| Formula | Space group | Method | Result |
|---|---|---|---|
| tetragonal LaMgIrGe2 (lanthanum magnesium iridium germanide) | I-4m2 | DFT (r2SCAN) | abs(CQ) for Mg 1.85 MHz; frequency of the uppermost Mg NQR line 0.554 MHz; electric field gradient (EFG) Vzz at germanium nuclei 7.71 ×10²¹ V/m²; Ge-site field-gradient asymmetry parameter 0.78; abs(CQ) for Ge 36.5 MHz; frequency of the uppermost Ge NQR line 5.77 MHz |
| Mg2RhPt9 | P4/mmm | DFT (r2SCAN) | average QTAIM atomic volume of Mg 4.9 Å3; average QTAIM atomic volume of Rh 13.4 Å3; average QTAIM atomic volume of Pt 17.6 Å3 |
| triclinic thallium carbodiimide (Tl2CN2) | P-1 | r²SCAN+rVV10 | average QTAIM atomic volume of Tl 29.2 Å3; average QTAIM atomic volume of C 6.9 Å3; average QTAIM atomic volume of N 16.3 Å3 |
| tetragonal HfZr2Pt4Sb4 (hafnium zirconium platinum antimonide) | I-42m | DFT (r2SCAN) | ab-plane hole mass 0.41 mₑ; hole effective mass along c 3.9 mₑ |
| hexagonal cobalt ditelluride (CoTe2) | P6_3mc | r²SCAN+rVV10 | Co 3d projected DOS at the Fermi level (states/eV per Co atom) 0.54; Te 5s projected DOS at the Fermi level (states/eV per Te atom) 0.010; Te 5p projected DOS at the Fermi level (states/eV per Te atom) 0.36 |
| Ca6MnN5 | P63/mcm | DFT (r2SCAN) | shear modulus 42.1 GPa; Young's modulus 108 GPa; Poisson's ratio (μ) 0.28; calculated density 2.98 g/cm³; hydrostatic bulk modulus 83.8 GPa; universal anisotropy index A^U 0.37 |
| Ca5PdAg2 | Pbam | DFT (r2SCAN) | average QTAIM atomic volume of Ca 17.2 Å3; average QTAIM atomic volume of Pd 49.2 Å3; average QTAIM atomic volume of Ag 48.0 Å3 |
| rhombohedral Ba2NF | R3m | DFT (r2SCAN) | n-type DOS effective mass 1.6 mₑ; effective density of states in the conduction band at 300 K 5.2e+19 cm⁻³; energy difference between the first and second conduction bands 2.11 eV; valence-band hole effective mass 8.7 mₑ; effective hole mass for density of states calculations 15 mₑ; effective density of states for holes at T = 300 K 1.5e+21 cm⁻³ |
| Pb2MgO5 | Cmcm | DFT (r2SCAN) | E_hull 48 meV/atom; atomisation energy per atom 4.13 eV atom⁻¹; calculated density 7.40 g/cm³; formation energy with SOC -1.372 eV atom⁻¹ |
| Sc2SbTe | P4/mmm | r²SCAN+rVV10 | product of resistivity and electron mean free path along the least favourable axis 17.8 ×10⁻¹⁶ Ω m² |
| Ti4Nb3 | I4/mmm | DFT (r2SCAN) | D(EF) 1.21 per eV per atom |
| monoclinic intermetallic Ti2Pd4Au3 | C2/m | DFT (r2SCAN) | enthalpy of formation -0.52 eV atom⁻¹ |
| trigonal CsSnSbF6 | P3 | hybrid DFT (HSE06) | calculated band gap 5.32 eV |
| hexagonal intermetallic Y3PdAu2In3 | P-62m | DFT (r2SCAN) | D(EF) 0.43 per eV per atom |
| hexagonal intermetallic LaMg4Zn | P-62m | DFT (r2SCAN) | bandwidth of hyperbolic dispersion 0.00 eV; absorptive part ε2 of the interband dielectric function averaged from 800 to 2500 nm 54 |
| tetragonal intermetallic NbPd2Ag | P4/mmm | DFT (r2SCAN) | abs(CQ) for Pd 15.3 MHz; frequency of the uppermost Pd NQR line 4.60 MHz; electric field gradient (EFG) Vzz at silver nuclei 0.66 ×10²¹ V/m²; Ag-site field-gradient asymmetry parameter 0.00 |
| tetragonal intermetallic Sc5Mg3 | P4/mmm | DFT (r2SCAN) | average volume per atom 24.0 Å³ per atom |
| tetragonal TbNi2Si2 (terbium nickel silicide) | I4/mmm | DFT (r2SCAN) | bandwidth of hyperbolic dispersion 0.00 eV; absorptive part ε2 of the interband dielectric function averaged from 800 to 2500 nm 27 |
| hexagonal Ru7B3 (ruthenium boride) | P6_3mc | DFT (r2SCAN) | average Ru Bader charge 0.05 e; average B Bader charge -0.11 e |
| C2H2BNF4 | P21 | r²SCAN+rVV10 | mn* at 7° to the bc-plane normal 8.9 mₑ; electron mass parallel to the b-axis 15 mₑ; electron effective mass in a direction tilted 7 degrees from the c axis 21 mₑ |
| orthorhombic Ag14InSb (silver indium antimonide) | Amm2 | DFT (r2SCAN) | abs(CQ) for Sb 35.6 MHz; frequency of the uppermost Sb NQR line 9.77 MHz |
| hexagonal NaBeAs (sodium beryllium arsenide) | P6_3/mmc | DFT (r2SCAN) | arsenic 4s occupation number per atom 1.3; occupied As 4s band centre relative to the VBM -10.44 eV; arsenic 4p occupation number per atom 4.0; occupied As 4p band centre relative to the VBM -2.22 eV |
| triclinic C14H26MnO20S2 | P-1 | r²SCAN+U+rVV10 | E_hull 102 meV/atom; calculated density 1.82 g/cm³ |
| monoclinic La2SiP4 | P2_1/m | DFT (r2SCAN) | real part of the dielectric function at 633 nm 10; optical dielectric constant (imaginary part, 633 nm) 4.5 |